{"formula": "Mo6IrCu", "sg": "P4/mmm, No. 123", "case": "neutral Ir-on-Mo antisite (next to 4 Cu and 8 Mo), 32-atom supercell", "xc": "r2SCAN", "density of states within about 0.4 eV of the Fermi level [states/eV per atom]": 0.783}
{"formula": "BiSbS3", "case": "sheet", "xc": "HSE06", "electron affinity [eV]": 5.1}
{"formula": "ScNbSi2", "sg": "Pmn21", "case": "(010) surface, 13.9 Å film", "xc": "vdW-DF", "remark": "doubtful: it includes the strain energy of another functional's geometry", "surface energy [J/m²]": 1.8}
{"formula": "Ga4Se3S", "sg": "P3m1, No. 156", "case": "Br substitutional on S, 1 out of 4", "xc": "PBE+D4", "remark": "doubtful: it includes the strain energy of another functional's geometry", "substitution energy [eV]": 1.1}
{"formula": "LaFePtSi2", "sg": "I-4m2, No. 119", "xc": "MACE-MPA-0 (machine-learned potential)", "remark": "without LO-TO splitting", "highest zone-center phonon frequency [cm⁻¹]": 350}
{"formula": "Ti3V2Ge3", "sg": "P63/mcm", "case": "W substituting for V, 1 in 8", "xc": "PBE", "density of states within about 0.4 eV of the Fermi level [states/eV per atom]": 0.766}
{"formula": "Sc3Cd", "sg": "P63/mmc, No. 194", "case": "(0001) surface plane, 7.8 Å thick film", "xc": "PBE", "work function [eV]": 3.7}
{"formula": "Ga4Se3S3", "sg": "P1, No. 1", "xc": "PBE", "volume [Å³ per atom]": 24}